Calculated properties

We ran LAK on r²SCAN geometries on an O atom (bonded to 4 In; 3.38 Å from the defect) at an O vacancy (charge +2; the missing O was bonded to 3 In; nearest metals In at 2.2 Å, In at 2.4 Å, In at 2.6 Å, In at 3.0 Å and In at 3.4 Å) in a-In₂O₃ (remark: such values missed their lab check; a learned potential made the glass) and found that its C_Q(¹⁷O) is 1.74 MHz. We ran harmonic transition-state theory on rev-vdW-DF2 on the reaction HCl* + O* → OH* + Cl* on Al/Cu-terminated η2-CuAl(001) (axes b < c < a) (remark: this method missed its lab check on barriers) and found that its lg(kf/s⁻¹) at 200 °C, site-normalised, unit coverages is 11.7, its lg(kf/s⁻¹) at 300 °C, site-normalised, unit coverages is 11.9, its lg(kf/s⁻¹) at 400 °C, site-normalised, unit coverages is 12.1 and its log10 of the reverse rate coefficient in s⁻¹ per surface site at 300 °C, for unit coverages of the reacting species is -0.7. When the N_O-Mg_Hf associate in monoclinic HfO₂ (charge 0, spin 1/2, on the O site with 3 Hf at a mean 2.08 Å, about C1 symmetry) is calculated with HSE06, the net unpaired spin on all hafnium atoms combined is 0.00 electrons, the net unpaired spin on all magnesium atoms combined is 0.01 electrons, the net unpaired spin on all nitrogen atoms combined is 0.71 electrons and the net unpaired spin on all oxygen atoms combined is 0.28 electrons. We ran HSE06 (partly with r²SCAN force constants) + T-matrix and Boltzmann transport on Mgᵢ in tetragonal rutile SnO₂ (charge +2, no free-carrier scattering, 1e20 defects/cm³, averaged over directions) (remark: the same calculation in r2SCAN missed its lab check on dopants that give free carriers; the defect's scattering is probably a little low) and found that its κph at T = 200 K is 47.7 W/mK, its κph at T = 400 K is 25.1 W/mK and its κph at T = 600 K is 17.2 W/mK. When polar o-phase Hf₀.₅Zr₀.₅O₂ (Pca2_1) doped with Ca on 3.12% of cation sites, with 1.56% of the O sites vacant for charge compensation and a further 1.56% vacant uncompensated (stress-free, one quasi-random Zr16Hf15CaO62 cell, single domain, axis 1 the long one and 3 along the polarization as counted from fluorite) is calculated with PBEsol (remark: not checked against measurements), the e33 is -1.05 C m⁻², the e31 is -0.94 C m⁻², the e32 is -1.19 C m⁻², the e15 is -0.01 C m⁻² and the e24 is 0.84 C m⁻². We ran transition-state theory on r²SCAN+rVV10 on one CO2 molecule in As₂Se₃ (amorphous) (at one cell's bottleneck, centred 1.62 Å from the nearest atom of the undisturbed glass, closest contact O to Se 3.04 Å) (remark: not checked against measurements; a learned potential made the glass; uncertain by an order of magnitude or more; a real film may be far more permeable) and found that its log₁₀ gas permeability in mol·m/(m²·s·Pa), that cell, dilute limit, 25 °C is -21.6, its log₁₀ gas permeability in mol·m/(m²·s·Pa), that cell, dilute limit, 200 °C is -19.1 and its log₁₀ gas permeability in mol·m/(m²·s·Pa), that cell, dilute limit, 400 °C is -17.7. When CaAu₂ in Imma is calculated with r²SCAN + SOC + Boltzmann transport (remark: the same calculation in r2SCAN missed its lab check), the λa at 295 K, electron mean free path from (ρλ)_a/ρph,a is 12.6 nm, the electron mean free path in the b direction at 295 K, as the ρλ product over the electron-phonon resistivity is 11.9 nm, the electron mean free path λ along c at 295 K, from the ρλ product and the phonon-limited resistivity is 11.9 nm, the a-axis electron mean free path at 295 K (current-weighted average) is 13.3 nm, the λe along b (current-weighted, T = 295 K) is 12.8 nm and the current-weighted electron mean free path along the c axis at 295 K is 12.3 nm. We ran PBEsol on the band of the bend of NH bonded to Hf and Si (one mode per cell) at the reacting site before the step N-Hf(NH2)(NEtMe)2* + NH3 → N-Hf(NH2)2(NEtMe)* + HNEtMe (earlier: Hf(NEtMe)4 binds at N-H and loses NEtMe as HNEtMe, then NH3 replaces the grafted group's NEtMe with NH2, releasing HNEtMe) on β-Si₃N₄(0001) covered with NH₂ (6.0 nm⁻²) and NH (6.0 nm⁻²) (1.5 nm² cell) (remark: not checked against measurements) and found that its infrared intensity per cell for polarization perpendicular to the surface is 110 km/mol. When the protonolysis reaction WO(NH₂)Cl₃(g) + NH₃(g) → WO(NH₂)₂Cl₂(g) + HCl(g) is calculated with ωB97M-V on a saddle from the learned potential OrbMol-v2 (remark: not checked against measurements; DFT didn't confirm this saddle), the singlet transition-state energy without ZPE relative to the free reactants is 10.4 kJ mol⁻¹. We ran rev-vdW-DF2 on I atom transfer from adsorbed SiCl₂I to the Si-terminated Mo₅Si₃(110) surface, leaving SiCl₂* (remark: the saddle is mainly another motion than the bond's breaking) and found that its length of the breaking Si-I bond in the transition state is 2.63 Å, its transition-state imaginary-mode wavenumber with immobile slab atoms, sign dropped is 13 1/cm, its q_ads(TS), net Bader charge is -0.36 e and its change in forward activation energy on including zero-point energy is 0.01 eV. When an O atom (bonded to 4 Ga; to 3 Ga without the defect; 2.85 Å from the defect) at interstitial H (charge -1; as a hydroxyl; nearest metals Ga at 2.4 Å, Ga at 2.5 Å, Ga at 2.7 Å, Ga at 2.7 Å and Ga at 2.8 Å) in a-Ga₂O₃ is calculated with HSE06 on r²SCAN geometries (remark: such values missed their lab check; a learned potential made the glass; metals trap two of the electrons), the C_Q(¹⁷O) is 4.00 MHz. We ran optB86b-vdW on r²SCAN geometries on Zn migration by the vacancy mechanism in Ti2N in P42/mnm (on Ti's site, paired with a vacancy of Ti, rich limits set by the pure elements or spontaneous vacancies, ignoring other compounds) (remark: the same calculation in r2SCAN missed its lab check; diffusion in real samples may be far faster) and found that its diffusion activation energy at the equilibrium vacancy concentration under Ti-rich conditions is 5.77 eV and its diffusion activation energy at the equilibrium vacancy concentration under N-rich conditions is 3.60 eV. We ran r²SCAN+rVV10 on polar orthorhombic (Pca21) ZrO2 with Al on 6.25% of the cation sites and compensating vacancies on 1.56% of the O sites, with the dopants filling adjacent cation planes in turn, normal to the polar phase's c axis (stress-free, Zr30Al2O63 cell) and found that its average QTAIM atomic charge of Al is 2.58 e, its average QTAIM atomic charge of Zr is 2.69 e and its average QTAIM atomic charge of O is -1.36 e. We ran LAK with a full core hole on r²SCAN geometries on an O atom (neighbours Ga at 1.91 Å (which has 5 O), Zn at 1.93 Å (4 O), Zn at 1.97 Å (5 O)) in amorphous In-Ga-Zn oxide (In:Ga:Zn = 2:1:2) (defect-free, quenched sample 6, 1 eV broadening, energy scale calibrated to ZnO's measured peak) (remark: such values missed their lab check; a learned potential made the glass) and found that its O K-edge onset energy (σ = 0.25 Mb) is 531.73 eV, its centre of gravity of the oxygen K-edge X-ray absorption spectrum over 528–548 eV is 538.50 eV, its position of the 1st of 2 absorption peaks at the O K edge is 534.4 eV and its photon energy of O K-edge absorption peak 2 of 2 is 538.8 eV. We ran binary-encounter-Bethe (BEB) theory on G0W0 levels//ωB97X-D3(BJ) on gaseous CCl3I (name: trichloroiodomethane) (remark: this method missed its lab check) and found that its σ_max (total electron-impact ionization) is 17.2 Å². When the reaction Si2Cl6* → 2 SiCl3* on Si-terminated NbSi2(10-12) precovered with 3.3 N(CH3)2 per nm² (1.53 nm² cell) is calculated with rev-vdW-DF2 (remark: this method missed its lab check on clean surfaces' barriers; the surface itself rearranges; the layer rearranges into a higher form than its reference, and a lower one may exist; the search may have missed a lower arrangement of the layer; a lower path, on which other bonds change too, may exist; the clean surface's value is doubtful; only an estimate, as no saddle converged; it binds differently on the clean surface), the difference in gas-referenced transition-state energy between the covered and clean surfaces (covered − clean) is 1.53 eV. We ran harmonic transition-state theory on rev-vdW-DF2 on CHCH₂NH₂(ads) → CCH₂NH₂(ads) + H(ads) on CoSi₂(110) with mixed Co/Si termination (remark: this method missed its lab check on barriers; a much lower path may exist) and found that its log10 of the rate constant of the forward reaction in s⁻¹ at 200 °C is -0.4, its log10 of the rate constant of the forward reaction in s⁻¹ at 300 °C is 2.1, its log10 of the rate constant of the forward reaction in s⁻¹ at 400 °C is 3.8 and its log10 of the reverse rate coefficient in s⁻¹ per surface site at 300 °C, for unit coverages of the reacting species is 7.4. We ran harmonic transition-state theory on r²SCAN+rVV10//rev-vdW-DF2 on HCOOH(ads) → HCO(ads) + OH(ads) on Cp-precovered Ir(211) (1.6 (Cp) per nm²) (1.82 nm² cell) (remark: the same calculation in rev-vdW-DF2 missed its lab check on clean surfaces' barriers) and found that its log10 of the rate constant of the forward reaction in s⁻¹ at 200 °C is 7.8, its log10 of the rate constant of the forward reaction in s⁻¹ at 300 °C is 8.5, its log10 of the rate constant of the forward reaction in s⁻¹ at 400 °C is 9.0 and its log10 of the reverse rate coefficient in s⁻¹ per surface site at 300 °C, for unit coverages of the reacting species is 0.4. We ran HSE06 on r²SCAN geometries on a Ga atom (bonded to 5 O; 2.99 Å from the defect) at interstitial H (charge +1; as a hydroxyl; nearest metals In at 2.6 Å, In at 2.6 Å, In at 2.8 Å, Ga at 2.8 Å and Ga at 3.0 Å) in amorphous ternary oxide containing indium and gallium in a mole ratio of 2 to 1 (remark: such values missed their lab check; a learned potential made the glass) and found that its C_Q (e²qQ/h) of ⁷¹Ga is 20.2 MHz. When a Zn atom (bonded to 4 O; to 3 O without the defect; 3.83 Å from the defect) at an O vacancy (charge +2; the missing O was bonded to 2 In and 2 Zn; nearest metals Zn at 2.1 Å, In at 2.2 Å, In at 2.4 Å, Zn at 3.1 Å and In at 3.8 Å) in a-In–Ga–Zn–O with cation ratio In:Ga:Zn = 3:1:1 is calculated with LAK on r²SCAN geometries (remark: such values missed their lab check; a learned potential made the glass), the nuclear quadrupole coupling constant C_Q of ⁶⁷Zn is 35.5 MHz. We ran PBE0-D3(BJ) on gaseous CH2CCHNCH2 and found that its μD is 1.33 D, its orbital energy of the HOMO, ε_HOMO is -7.16 eV, its computed ΔE_HOMO-LUMO is 6.00 eV, its zero-point energy is 203.4 kJ mol⁻¹ and its S°(298 K) is 303 J/(mol K). When an O atom (bonded to 4 Zn; 3.81 Å from the defect) at interstitial H (charge -1; as a hydroxyl; nearest metals Zn at 2.3 Å, Zn at 2.6 Å, In at 2.7 Å, In at 2.9 Å and In at 2.9 Å) in a-In–Ga–Zn–O with cation ratio In:Ga:Zn = 5:1:6 is calculated with HSE06 on r²SCAN geometries (remark: such values missed their lab check; a learned potential made the glass; it may ionize in a larger cell; metals trap two of the electrons, and in HSE06 such forms are almost never as stable as charge +1; includes a lasting rearrangement of the glass), the C_Q(¹⁷O) is -1.96 MHz. When a freestanding 1.26 nm (101) film of Ru₂Al₃ in I4/mmm (21 atomic layers, both faces Al-terminated and cut 0.58 Å above the next Al layer, 300 K, current along [010]) is calculated with PBEsol on rescaled r²SCAN geometries (remark: not checked against measurements), the ballistic electrical conductance per unit width with a rigid -0.2 eV shift of the Fermi level is 8.70 G₀/nm, the ballistic electrical conductance per unit width with a rigid -0.1 eV shift of the Fermi level is 9.82 G₀/nm, the ballistic electrical conductance per unit width with a rigid +0.1 eV shift of the Fermi level is 7.80 G₀/nm and the ballistic electrical conductance per unit width with a rigid +0.2 eV shift of the Fermi level is 6.69 G₀/nm. We ran transition-state theory on r²SCAN+rVV10 with RPBE's prefactor on a single Mo adatom at a triangular-microfacet step edge (B step) on the (0001) face of Co (remark: this method missed its lab check on barriers; the prefactor is assumed, and may be tenfold off; only a scale, as the barrier is under 3 kT) and found that its exchange-mediated step-descent rate per path, 250 °C is 3.6e+11 s⁻¹ and its exchange-mediated step-descent rate per path, 400 °C is 5.9e+11 s⁻¹.